Computed values

Within DFT-PBEsol, B3 magnesium selenide ((001)-plane biaxial strain: +3%, cell clamped out of plane) is found to have a static relative permittivity of 7.7.
K3Ag3Bi2 in R-3m, #166 was studied in DFT-r2SCAN, where its static relative permittivity equals 14.0.
Within DFT-r2SCAN, CsMgH2F in P4/mmm is found to have a static relative permittivity of 11.7.
Within DFT-PBEsol, Fr2ZnTe2 in Ibam, #72 is found to have a static relative permittivity of 9.1.
La3LuO6 in P3m1, #156 ([0001] axis strained uniaxially by +3.6%) was studied in DFT-r2SCAN, where its static relative permittivity equals 26.0.
CaBiO3 in R3, #146 (at p = 5 GPa) was studied in r2SCAN+D3(BJ)-ATM, where its static relative permittivity equals 16.6.
alpha-PbBiVO5 (at p = 2.5 GPa) was studied in DFT-PBEsol, where its static relative permittivity equals 26.1.
Within r2SCAN+D3(BJ)-ATM, Bi4TeSO12 in C222, #21 is found to have a static relative permittivity of 49.2.
MgCdZnS3 in P6_3mc, #186 was studied in DFT-PBEsol, where its static relative permittivity equals 8.5.
LiCd2GaS4 in I-42m (on the lattice of LiZn2GaS4) was studied in DFT-r2SCAN, where its static relative permittivity equals 7.5.
Within DFT-PBEsol, HgGaAlSeTe3 in P1, #1 (remark: doubtful) is found to have a static relative permittivity of 13.9.
Within DFT-r2SCAN, CsRb2KH4 in P4/mmm, #123 is found to have a static relative permittivity of 11.6.